Computed values

formula, symmetry, system, theory, remark, result
orthorhombic NiSi, #62, "diffusion of the W_Ni-V_Ni complex, path: the lowest for long-range travel along one line", r2SCAN, a rival form or path lies close; not checked against measurements, "pressure derivative of the migration barrier, dE_m/dP -3.5 Å³; strain derivative of the migration barrier for biaxial strain in the (001) plane (tensile positive) -205 meV/%; strain sensitivity of the diffusion (migration) barrier, ∂E_m/∂ε, uniaxial stress along [100], tension positive 59 meV/%"
W(110) at a terrace loading of 5.3 Cl/nm², -, "etch step *WCl4 + *Cl → WCl5(g) (the W is an adatom, and takes Cl from the terrace), 1.13 nm² cell", r2SCAN+rVV10, -, zero-point-energy contribution to the activation barrier -0.01 eV
amorphous In-Ga-Zn oxide (In:Ga:Zn = 3:1:1), -, "O atom (bonded to 2 In and 2 Zn; 3.07 Å from the defect) at an O vacancy holding one H (charge +1; as H on metal; the missing O was bonded to 2 In, 1 Ga and 1 Zn; nearest metals Ga at 1.9 Å, In at 2.4 Å, In at 2.5 Å, Zn at 2.6 Å and In at 3.4 Å)", LAK on r2SCAN geometries, such values missed their lab check; a learned potential made the glass, ¹⁷O QCC (C_Q) -2.45 MHz
tetragonal IrO₂, #136, "F bound to the Ir vacancy, F next to 2 Ir and 1 O, host O displaced off the lattice sites, including the vacancy's formation, F taken from F2 gas, removed Ir referred to the pure element", r2SCAN+rVV10 on rescaled r2SCAN geometries, not checked against measurements, heat of solution without zero-point correction 4.39 eV; ΔE_sol (with r2SCAN ZPE correction) 4.43 eV
oxygen diffusion from below toward the Cu(100) surface, -, "1.7 O atoms/nm², from its most stable site 2.15 to 4.3 Å deep to that up to 2.15 Å deep", RPBE + harmonic transition-state theory on rescaled rev-vdW-DF2 geometries and vibrations, -, common logarithm of the first-order rate constant (s⁻¹) at 200 °C 7.1; common logarithm of the first-order rate constant (s⁻¹) at 300 °C 8.1; common logarithm of the first-order rate constant (s⁻¹) at 400 °C 8.9
"wurtzite AlN with B on 25% of the cation sites, with the dopants filling whole columns along c", -, "stress-free, Al36B12N48 cell, uniform polarization reversal through the layered hexagonal structure", r2SCAN+rVV10, not checked against measurements, "switching barrier E_b 467.4 meV per formula unit; reaction energy of polarization switching, E_final − E_initial, without dopant rearrangement 0.0 meV per formula unit"
"methylated amorphous SiO2 (a model of SiOCH), with 2.8 Si-CH3 and 1.4 OH per nm²", -, "pentakis(dimethylamido)tantalum adsorbed on a full inhibitor layer of bis(dimethylamino)dimethylsilane (bound by SiMe2(NMe2)2 + H* → SiC4H12N* + C2H7N; 0.7 per nm²), 1.45 nm² cell, gas at 10 Pa", transition-state theory on rev-vdW-DF2//r2SCAN+rVV10, not checked against measurements; one patch of a glass that a learned potential made; the slab may have a lower form; with estimated vibrations, "base-10 logarithm of the equilibrium fractional coverage of the intact adsorbate at 250 °C, without reactions -10.3"
Si-N hydrolysis of Si(OSiH₃)₂(NH₂)-NHSiH₃ (SiON cluster model) by H2O(l), -, "3 further explicit waters, in pure water, associative path", B3LYP-D4/C-PCM, this method missed its lab check; ωB97M-V's Si-N barriers are far below those from measured etch rates, "Gibbs free energy rise ΔG (25 °C, between the two barrier-defining points of ωB97M-V) 91.8 kJ mol⁻¹"
gaseous MoCl(OEt)⁺, -, cation of: chloro(ethoxo)molybdenum, ωB97M-V//ωB97X-D3(BJ), -, spin multiplicity of the ground state 4
simulation model 2 of a non-crystalline SiO₂ layer over non-crystalline InGaZnO₄, -, "added N atom (bonded to 1 H at 1.02 Å, 2 Zn at 1.91 to 1.93 Å and 1 In at 2.12 Å; 1.1 Å into the amorphous InGaZnO4 from the interface) at N on O's site with added H (charge 0; 0.6 Å into the amorphous InGaZnO4 from the interface) in a stack", HSE06 ΔSCF, atoms' shifts narrowly missed their lab check; one small model of the interface, "energy of the N 1s core level below the valence band maximum (VBM) of amorphous InGaZnO₄, calibrated to a single measured line 394.73 eV"
cubic PtAl, #198, "freestanding 0.84-nm-thick (111)-oriented thin film, 12 atomic layers, unlike faces with the top one Pt-terminated and cut 0.87 Å above the next Al layer", r2SCAN, -, DOS at E_F 0.386 states/(eV atom)
Lu3Ni6Si2, Im-3m, r2SCAN structure, r2SCAN + Boltzmann transport with a constant relaxation time, this method missed its lab check on Hall coefficients for a constant mean free path, ordinary Hall coefficient R_0 in the weak-field limit at 295 K (negative for electron-like carriers) -12.0 ×10⁻¹⁰ m³/C
"4H-SiC(0001), with one OH on each top Si atom, after replacing 6.1 OH per nm² by Cl", -, "removal of one surface atom as CCl4(g), 0.98 nm² cell", r2SCAN+rVV10, not checked against measurements; an upper bound; on the hexagonally stacked one of this polytype's two terraces; the starting surface has a lower form, "E_removal (easiest site found, any ligands from the surface) 14.29 eV"
acid dissociation C₂H₇O₇P₂⁻ ⇌ C₂H₆O₇P₂²⁻ + H⁺ in aqueous solution, -, "ligand, in any protonation state: 1-hydroxyethane-1,1-diphosphonate", ωB97M-V/SMD//B3LYP-D4 with 12 explicit outer waters, the method's mean absolute error on like measurements is 1.1 log units, ionisation constant pKa at 25 °C 0.5; standard Gibbs free energy of reaction at 25 °C 2.8 kJ mol⁻¹
gas-phase reaction Ga(OtBu) → Ga(OH) + Me2C=CH2, -, -, transition-state theory on r2SCAN-D4//PBE0-D3(BJ), not checked against measurements, log10 k∞ (s⁻¹) at 200 °C -12.5; log10 k∞ (s⁻¹) at 300 °C -7.9; log10 k∞ (s⁻¹) at 400 °C -4.7
Ga + Pb system (two neutral atoms in free space), -, "lowest electronic state found, relative to the separate atoms", scalar-relativistic CCSD(T), not checked against measurements, pair interaction energy at an interatomic distance of 0.8 Å 556.7 eV; pair interaction energy at an interatomic distance of 0.9 Å 344.6 eV; pair interaction energy at an interatomic distance of 1 Å 214.9 eV
amorphous oxide with a metal composition of In:Ga:Zn = 1:3:6, -, "O atom (bonded to 1 In and 2 Zn; 2.55 Å from the defect) at interstitial H (charge -1; as H on metal; nearest metals Zn at 1.6 Å, Zn at 1.6 Å, In at 2.7 Å, Zn at 3.1 Å and Zn at 3.2 Å)", r2SCAN, such values missed their lab check; a learned potential made the glass; usually not the lowest form at this charge; includes a lasting rearrangement of the glass, ¹⁷O QCC (C_Q) 3.92 MHz; asymmetry parameter η of the electric field gradient tensor 0.81
wurtzite GaN, #186, "magnesium at the gallium position (Mg_Ga), in its lowest form at each charge", DD-r2SCAN, "unreliable, as a carrier is only weakly bound; not checked against measurements", lowest principal value of the force dipole tensor at defect charge q = 0 (positive when it dilates the crystal) 0.5 eV; middle principal value of the elastic dipole tensor P_ij at q = 0 (positive = expands the crystal) 4.9 eV; maximum eigenvalue of the elastic dipole tensor P_ij for q = 0 (positive = expansive) 5.8 eV
amorphous gallium-zinc oxide (1:2 Ga:Zn), -, "O atom (neighbours Zn at 1.90 Å (which has 4 O), Zn at 1.92 Å (4 O), Zn at 2.01 Å (4 O), Zn at 2.08 Å (3 O); 3.35 Å from the defect) at an O vacancy (charge +1; the missing O was bonded to 1 Ga and 2 Zn; nearest metals Zn at 1.7 Å, Ga at 1.9 Å, Zn at 2.5 Å, Zn at 3.4 Å and Zn at 3.4 Å)", r2SCAN, a learned potential made the glass; this form is never the stable one in HSE06, l = 0 component of the spin population in the atom's PAW augmentation sphere 0.003 electrons; p spin population ρ_p inside the atom's PAW sphere 0.046 electrons
tetragonal TiAl, #123, "H bound to the Ti vacancy, H next to 3 Ti and 2 Al", RPBE on rescaled r2SCAN geometries, "not checked against measurements; run without spin, though r2SCAN would give the crystal moments", "binding energy of interstitial hydrogen to the vacancy excluding ZPE (positive for attraction) 0.21 eV; vacancy trap binding energy for the hydrogen interstitial (attraction positive, r2SCAN ZPVE included) 0.21 eV"
low-density amorphous structure of InGaZnO₄ at 4.75 grams per cubic centimetre, -, "O atom (bonded to 2 In, 1 Ga and 1 Zn at 1.86 to 2.56 Å), defect-free, quenched sample 3", r2SCAN with semicore states, "such values missed their lab check; a learned potential made the glass; the sign means little, as η is near 1", ¹⁷O QCC (C_Q) -3.06 MHz
gas-phase dissociative ionization e⁻ + GaMe2(SiH3) → GaMe2⁺ + SiH3 + 2 e⁻, -, -, PBE0-D3(BJ)//ωB97X-D3(BJ), not checked against measurements, thermochemical onset at 0 K 8.79 eV
gas-phase reaction CH3C(CH3)C(CH3)CH3 → dmbd + H2, -, "dmbd: 2,3-dimethylbutadiene", ωB97M(2)//PBE0-D3(BJ), the same calculation in ωB97M-V missed its lab check on main-group barriers, activation enthalpy at 298 K (one step) 266.0 kJ mol⁻¹
"rearranged form of bare C54-TiSi2(001), after adsorbing 5.1 H per nm²", -, 1.57 nm² cell, r2SCAN+rVV10, from a provisional projection, pre-modification mean ICOHP of intact back-bonds to Si and Ti at surface Ti sites that receive 1 added H -1.84 eV; mean ICOHP of the unbroken Ti–Si and Ti–Ti backbonds after surface modification (surface Ti bound to 1 of the added H atoms) -1.70 eV